DFT results

ScAlGe (Cmcm)
functional: PBEsol
electrical resistivity at 300 K: 21.5 μΩ·cm

Hf4CN (Cmmm)
functional: PBEsol
electrical resistivity at 300 K: 23.2 μΩ·cm

LaYSn2 (Amm2)
functional: PBEsol
electrical resistivity at 300 K: 44.8 μΩ·cm

ordered Zr₀.₂₅Ti₀.₇₅C (I4/mmm)
functional: PBEsol
electrical resistivity at 300 K: 17.1 μΩ·cm

ordered YHfGe₀.₅Si₀.₅ (P4mm), cell parameters taken from Y₂Ti₂GeSi
functional: PBEsol
electrical resistivity at 300 K: 54.4 μΩ·cm

Zn₂SbTe (Amm2)
functional: PBEsol
electrical resistivity at 300 K: 28.5 μΩ·cm

Y2NiZn (Fm-3m)
functional: PBEsol
electrical resistivity at 300 K: 29.6 μΩ·cm

LaAuGe2 (R-3m)
functional: r2SCAN
electrical resistivity at 300 K: 28.7 μΩ·cm

β-YAl₃
functional: PBEsol
electrical resistivity at 300 K: 17.2 μΩ·cm

V5RhZn2 (P-4m2)
functional: r2SCAN
remark: doubtful
electrical resistivity at 300 K: 122.5 μΩ·cm

MgRhCu₂ (P4/mmm)
functional: r2SCAN
electrical resistivity at 300 K: 8.3 μΩ·cm

TiHfSi2 (Pmc21)
functional: PBEsol
electrical resistivity at 300 K: 20.9 μΩ·cm

NbAsP (P4/nmm)
functional: r2SCAN
electrical resistivity at 300 K: 47.0 μΩ·cm

Ni₂Si (Pmmn), cell parameters taken from Ni₂Ge
functional: r2SCAN
electrical resistivity at 300 K: 17.3 μΩ·cm
measured: unstrained Ni2Si (orthorhombic, Pnma): resistivity = 25 μΩ cm (approximate)

Ru₅Ag₃ (Amm2), cell parameters taken from Ru₅Rh₃
functional: r2SCAN
electrical resistivity at 300 K: 51.6 μΩ·cm

Zr₂PdN (R3m)
functional: PBEsol
electrical resistivity at 300 K: 47.1 μΩ·cm